| Compound | Symmetry | System | Functional | IP [eV] |
|---|---|---|---|---|
| Li2TaNbO6 | R3 | (11-20) surface, ending in O over O and O, from the bulk band edges | r²SCAN | 8.38 |
| β-gallium sesquiselenide(010) surface | Cc | terminated by a half layer of Ga2Se2, with GaSe beneath, from the bulk band edges | r²SCAN | 6.19 |
| triclinic La5Gd3O12(010) surface | P1 | LaO2-terminated, with La2O2 beneath, from the bulk band edges | r²SCAN | 4.50 |
| MnO(SO4) | C2/c | (11-1) surface, ending in O over O and O, from the bulk band edges | HSE | 9.53 |
| monoclinic MgPtAu2O4(001) surface | P2/m | terminated by 2 Au, with 2 O beneath, from the bulk band edges | r²SCAN | 5.13 |
| Pb2NbO2(SeO3)2Cl | P21 | (10-2) surface, ending in O (out of OSe) over Se (out of OSe) and O, from the bulk band edges | r²SCAN | 6.97 |
| MnCrO4 | Cmcm | (112) surface, ending in O over O, O and CrO, from the bulk band edges | HSE | 6.96 |
| triclinic CoPO3F·3H2O(101) surface | P-1 | O-terminated, with FH beneath, from the bulk band edges | r2SCAN+U+rVV10 | 6.24 |